crystal, system, method, remark, site-projected s spin magnetisation (PAW sphere) [electrons], np↑ − np↓ within the atomic PAW sphere [electrons]
reduced-density amorphous InGaZnO4 (ρ = 4.75 g cm⁻³), "O atom (neighbours Ga at 1.85 Å (which has 4 O), Zn at 1.91 Å (3 O), Ga at 1.92 Å (3 O); 3.1 Å from the defect) at an O vacancy (charge +1; the missing O was bonded to 1 Ga and 2 Zn; nearest metals Ga at 1.8 Å, Zn at 2.6 Å, Zn at 2.8 Å, In at 3.0 Å and Ga at 3.7 Å)", r2SCAN meta-GGA, a learned potential made the glass; this form is never the stable one in HSE06, 0.011, 0.065